Calculated properties

compound	symmetry	case	experimental value	theory	result
SnVS4	P2/m	-	-	DFT-LDA	average DOS within approximately ±0.2 eV of the Fermi level 0.483 states/eV per atom; spin polarization near EF 35.74 %; largest local spin magnetic moment μ_spin 0.582 μ_B
face-centered cubic copper	-	under uniaxial strain of +1.6% in the [111] direction	-	DFT-LDA	average DOS within approximately ±0.2 eV of the Fermi level 0.287 states/eV per atom; Fermi velocity averaged over the Fermi surface 11.19 10⁵ m/s; strain-induced change in total energy 1.617 meV atom⁻¹; uniaxial stress (tension positive) 3.448 GPa
NiRuSi4	R-3m	-	-	vdW-DF-cx	average DOS within approximately ±0.2 eV of the Fermi level 0.351 states/eV per atom
Ni3Mg2P	R-3m	-	-	PW91	average DOS within approximately ±0.2 eV of the Fermi level 0.522 states/eV per atom
fcc iridium	-	pressure: 8 GPa	Ir (Fm-3m) at ambient pressure: melting point = 2442 °C	r2SCAN meta-GGA	average DOS within approximately ±0.2 eV of the Fermi level 0.852 states/eV per atom; Fermi velocity averaged over the Fermi surface 8.406 10⁵ m/s; melting temperature Tm 2734 K
GeSi3C3Sn	P3m1	at 3 GPa	-	TPSS	average DOS within approximately ±0.2 eV of the Fermi level 0.170 states/eV per atom
NbTaTiC3	I4mm	+0.8% isotropic strain within the (001) plane	-	DFT (PBEsol)	average DOS within approximately ±0.2 eV of the Fermi level 0.323 states/eV per atom; strain-induced change in total energy 3.275 meV atom⁻¹; average of the two in-plane principal stresses (tension taken as positive) 5.974 GPa
SnP	P-6m2	-	-	DFT (PBEsol)	average DOS within approximately ±0.2 eV of the Fermi level 0.390 states/eV per atom; Fermi velocity averaged over the Fermi surface 10.47 10⁵ m/s; ΔE relative to I4mm 157.5 meV atom⁻¹